{"compound": "tetragonal Ta4N5", "space_group": "No. 87", "system": "substitutional Ru on the Ta site (Ru_Ta)", "method": "PBEsol on r2SCAN geometries", "remark": "not checked against measurements", "dissolution energy of Ru with elemental bulk Ru and Ta as reference states [eV]": 4.04}
{"compound": "(10-10) LaCl3", "system": "reaction La* + Cl* + H(Me2amd)(g) → La(Me2amd)* + HCl(g) (Me2amd = N,N'-dimethylacetamidinate) at a top La atom (originally bonded to 8 Cl), lateral cell area of 1.96 nm²", "method": "RPBE//r2SCAN+rVV10", "remark": "not checked against measurements", "reaction energy of the ligand's uptake [eV]": 1.12}
{"compound": "Ge dangling bond back-bonded to two Ge and one O near the Al2O3/Ge(001) interface", "system": "0.9 Å into the Ge from interface 1, the upper (001) face of Ge against Al2O3, total charge 0, reaction: Ge• + HF → Ge-F + H", "method": "HSE", "remark": "one path at one site in one model; not checked against measurements", "energy of the separated products relative to the separated reactants [eV]": 1.01}
{"compound": "tetragonal Al2SbAs", "space_group": "No. 115", "system": "substitutional Ir on the Al site (Ir_Al), ordered phase of the alloy", "method": "r2SCAN+rVV10 with HSE06 band edges", "remark": "spin-orbit coupling matters here, and is left out; less sure for a partly filled d or f shell; a charge may not be stable", "E(2+/+) - E_VBM [eV]": 0.08, "E_CBM - E(2+/+) [eV]": 1.25, "E(0/-) - E_VBM [eV]": 1.22, "E_CBM - E(0/-) [eV]": 0.11}
{"compound": "one H2 molecule on a suspended h-BN monolayer with an H-passivated 13-atom hole (three rings sharing one B), one H on each of its 9 rim atoms", "system": "at the bottom of the physisorption potential well", "method": "HSE06-D3(BJ) on r2SCAN+rVV10 geometries", "calculated Γ–Γ electronic gap with 92 membrane atoms per supercell [eV]": 5.64}
{"compound": "reduced-density amorphous InGaZnO4 (ρ = 5.24 g cm⁻³)", "system": "In atom (neighbours O at 2.01, 2.05, 2.18 and 2.28 Å; nearest metal Ga at 2.94 Å; 5.08 Å from the defect) at an O vacancy holding one H (charge 0; as H on metal; the missing O was bonded to 2 Ga and 1 Zn; nearest metals Ga at 1.7 Å, Zn at 2.0 Å, Ga at 2.3 Å, Zn at 3.0 Å and Zn at 3.4 Å)", "method": "HSE06 on r2SCAN geometries", "remark": "a learned potential made the glass; it may ionize in a larger cell; this form is never the stable one in HSE06", "N_s↑ − N_s↓ in the atom's PAW sphere [electrons]": 0.059, "p contribution to the atom's net spin in its projector augmented-wave (PAW) sphere [electrons]": 0.055, "spin-up minus spin-down d occupation in the atom's PAW sphere [electrons]": 0.021}
{"compound": "ZnTe", "system": "substitutional As on the Zn site (As_Zn), net charge +1 per defect, number density 1 x 10^20/cm^3, scattering by free charge carriers excluded", "method": "PBEsol (partly with r2SCAN force constants) + T-matrix and Boltzmann transport", "remark": "the same calculation in r2SCAN missed its lab check on dopants that give free carriers; the defect's scattering is probably a little low; from a small supercell, whose images affect the defect strongly", "lattice thermal conductivity at 300 K with defect scattering from force-constant changes only [W m-1 K-1]": 9.12}
{"compound": "the second transition state in the aqueous cleavage of the Si-O bond of Si(CH3)2(OH)-OH (a cluster model of a low-k organosilicate) by OH⁻", "system": "3 further explicit waters, etchant at 1 mol/L, associative path; at this point: Si-O breaks", "method": "B3LYP-D4/C-PCM", "Si-O bond distance (bond to the leaving group) [Å]": 2.324, "magnitude of the imaginary vibrational frequency [cm⁻¹]": 158}
{"compound": "amorphous multicomponent oxide with In, Ga and Zn cations in a mole ratio of 1:2:1", "system": "Zn atom (bonded to 4 O; 3.02 Å from the defect) at an O vacancy (charge +2; the missing O was bonded to 1 In and 2 Ga; nearest metals In at 2.4 Å, Ga at 2.4 Å, Zn at 2.7 Å, Zn at 2.8 Å and Zn at 3.0 Å)", "method": "r²SCAN", "remark": "such values missed their lab check; a learned potential made the glass", "C_Q(⁶⁷Zn) [MHz]": 19.0, "EFG asymmetry parameter η": 0.86}
{"compound": "GaP", "system": "substitutional Pt on the Ga site (Pt_Ga), charge -2, spin 1/2, about Cs symmetry, nucleus: P with 4 Ga at 2.36 to 2.38 Å, 6.03 Å from the atom with the most spin", "method": "HSE", "remark": "the isotropic part lacks core polarization", "³¹P isotropic hyperfine interaction a_iso [MHz]": 40.8, "anisotropic part of the ³¹P hyperfine tensor, (A∥ − a_iso)/2 [MHz]": 4.76}
{"compound": "Si(001) 2x1 (rest of the surface covered with Cl)", "system": "reaction B(CH3)3(g) → B(CH3)2* + CH3* (dissociative adsorption) at the two atoms of one dimer (bare Si and bare Si), periodic cell with a 2.36 nm² cross section", "method": "transition-state theory on HSE06-D3(BJ)//r2SCAN+rVV10 with a ωB97M-V cluster correction", "remark": "r2SCAN+rVV10 missed its lab check on barriers", "log10 of the pseudo-first-order rate constant (s⁻¹) for reaction of a free site with the gas at 1 Torr and 400 °C": 2.8, "log10 of the pseudo-first-order rate constant (s⁻¹) for reaction of a free site with the gas at 1 Torr and 600 °C": 2.4, "log10 of the pseudo-first-order rate constant (s⁻¹) for reaction of a free site with the gas at 1 Torr and 800 °C": 2.2, "log10 of the pseudo-first-order rate constant (s⁻¹) for reaction of a free site with the gas at 1 Torr and 1000 °C": 2.1, "log10 k for the surface reaction of the adsorbed reactant (k in s⁻¹, 400 °C)": 9.6, "log10 k for the surface reaction of the adsorbed reactant (k in s⁻¹, 600 °C)": 9.8}
{"compound": "Si0.5Ge0.5(100) p(2×2) buckled-dimer surface with 13.1 O atoms nm⁻² adsorbed on the initially clean surface", "system": "removal of one surface atom as Si(g), lateral cell area of 1.23 nm²", "method": "HSE06//r2SCAN+rVV10", "remark": "not checked against measurements; a rebuilt layer, which a real surface needn't reach; an upper bound; one random arrangement of the alloy", "energy of removal at the most favourable site found, using surface ligands where any are needed [eV]": 6.58}
{"compound": "surface reaction WCl6(ads) + H(ads) → WCl5(ads) + HCl(ads) on W(110)", "method": "harmonic transition-state theory on r2SCAN+rVV10//rev-vdW-DF2", "remark": "the same calculation in rev-vdW-DF2 missed its lab check on barriers; only an estimate, as no saddle converged; further bonds break past the saddle", "base-10 logarithm of the per-site forward rate constant in s⁻¹ at 200 °C and unit coverages": 8.5, "base-10 logarithm of the per-site forward rate constant in s⁻¹ at 300 °C and unit coverages": 9.2, "base-10 logarithm of the per-site forward rate constant in s⁻¹ at 400 °C and unit coverages": 9.8, "log10 of the reverse rate coefficient in s⁻¹ per surface site at 300 °C, for unit coverages of the reacting species": -4.4}
{"compound": "InP", "system": "substitutional Ga on the P site (Ga_P), charge -1, spin 1/2, about C1 symmetry, nucleus: In with 1 Ga at 2.55 Å and 3 P at 2.57 to 2.62 Å, 2.55 Å from the atom with the most spin", "method": "r2SCAN on HSE06 geometries", "remark": "the isotropic part lacks core polarization; in a test radical the isotropic part was over 25% off the all-electron value", "Fermi contact hyperfine parameter a of ¹¹⁵In [MHz]": 223, "axial hyperfine parameter b for indium-115 (with A∥ = a + 2b) [MHz]": 25.1}
{"compound": "Ge", "system": "pair made of a Ge vacancy and an interstitial O atom (V_Ge–O_i), net magnetization 0 μB (q = 0), 1 μB (q = -1)", "method": "r²SCAN", "remark": "depends on the cell's size; such values missed their lab check", "luminescence band width at 0 K for capture of an electron by the defect with charge 0 [eV]": 0.07, "PL FWHM (0 K, hole capture, initial charge -1) [eV]": 0.05}
{"compound": "β-Si3N4(10-10) surface, modified from bare by replacing 2 N with 3 O (3.0 nm⁻²)", "system": "recoil ejection of SiO3 from the surface, one trajectory at a recoil energy of 27.13 eV, collective outward-normal kick to SiO3 including bridging ligands, 1 Si-N and 3 O-Si surface bonds, Si 1.04 Å below the highest atom, 1.32 nm² cell, 0 K", "method": "r2SCAN molecular dynamics", "magnetic moment enclosed by the atom-centred spheres of the SiO3 at a simulation time of 66.2 fs [μ_B]": 0.88, "magnetic moment enclosed by the atom-centred spheres of the SiO3 at a simulation time of 78.61 fs [μ_B]": 0.86, "magnetic moment enclosed by the atom-centred spheres of the SiO3 at a simulation time of 93.87 fs [μ_B]": 1.14, "magnetic moment enclosed by the atom-centred spheres of the SiO3 at a simulation time of 110.17 fs [μ_B]": 1.22}